DFT-r2SCAN run on Ir₂Y₄Zn in R3̄m finished: bulk resistivity times mean free path along the axis where the product is largest = 14.6 ×10⁻¹⁶ Ω m²